Computed values

Formula & Symmetry & System & measured & Functional & Remark & Result \\
\hline
Bi$_{4}$Sb$_{2}$SeTe$_{8}$ & - & Si incorporated on the Sb sublattice (Si$_\text{Sb}$) in a sheet, substitution level 1/4 & - & DFT-HSE06 & - & computed maximum bandgap in the neighbourhood of the Fermi energy 0.578 eV; computed occupied-unoccupied gap 0.000 eV \\
K$_{2}$NaInSb$_{2}$ & Cmce & Ga incorporated on the In sublattice (Ga$_\text{In}$), substitution level 1/4 & - & DD-PBE0 & - & computed maximum bandgap in the neighbourhood of the Fermi energy 1.227 eV; computed occupied-unoccupied gap 1.227 eV \\
Hg$_{3}$Zn$_{5}$S$_{3}$Se$_{5}$ & P3m1 & neutral S vacancy (V$_\text{S}$) (site 3 of 3), 48 atoms per supercell & - & DFT-HSE06 & - & computed maximum bandgap in the neighbourhood of the Fermi energy 0.995 eV; computed occupied-unoccupied gap 0.995 eV \\
Cs$_{3}$RbCu$_{2}$P$_{2}$ & Pm & neutral Cu antisite on the P site (Cu$_\text{P}$) (10-fold site), 32 atoms per supercell & - & DFT-HSE06 & - & computed maximum bandgap in the neighbourhood of the Fermi energy 0.733 eV; computed occupied-unoccupied gap 0.733 eV \\
K$_{3}$BP$_{2}$ & C2/c & - & - & DFT-HSE06 & - & computed maximum bandgap in the neighbourhood of the Fermi energy 2.354 eV; computed occupied-unoccupied gap 2.354 eV \\
zinc-blende BeS & F-43m & Ir substituting for Be, 1 in 27 & undoped BeS (F-43m): band gap = 5.5 eV & MGGAC & doubtful & computed maximum bandgap in the neighbourhood of the Fermi energy 1.194 eV \\
CdHg3Zn3Te7 & R3m & neutral Hg-on-Zn antisite (site 3 of 3), 42-atom cell & - & DFT-HSE06 & - & computed maximum bandgap in the neighbourhood of the Fermi energy 0.693 eV; computed occupied-unoccupied gap 0.693 eV \\
Cd$_{5}$Zn$_{2}$Te$_{7}$ & R3m & neutral Te antisite on the Cd site (Te$_\text{Cd}$) (site 1 of 5), 42 atoms per supercell & - & DFT-HSE06 & - & computed maximum bandgap in the neighbourhood of the Fermi energy 1.296 eV; computed occupied-unoccupied gap 1.296 eV \\
ordered Cs$_{0.6}$Li$_{0.4}$Br & Cm & Se incorporated on the Br sublattice (Se$_\text{Br}$) (3-fold site), substitution level 1/15 & - & LC-ωPBE & doubtful & computed maximum bandgap in the neighbourhood of the Fermi energy 7.272 eV \\
GaP (gallium phosphide) & P4$_{2}$/mnm & - & GaP (phase not stated): band gap = 2.24 eV (indirect, fundamental absorption edge) & DFT-HSE06 & - & computed maximum bandgap in the neighbourhood of the Fermi energy 1.879 eV; computed occupied-unoccupied gap 1.879 eV \\
ZnAl$_{2}$GeN$_{4}$ & I-42m & - & - & HLE17 & - & computed maximum bandgap in the neighbourhood of the Fermi energy 3.448 eV; computed occupied-unoccupied gap 3.448 eV \\
ZnTe & F-43m & - & band gap = 2.28 eV (298 K) & WC & - & computed maximum bandgap in the neighbourhood of the Fermi energy 1.296 eV; computed occupied-unoccupied gap 1.296 eV \\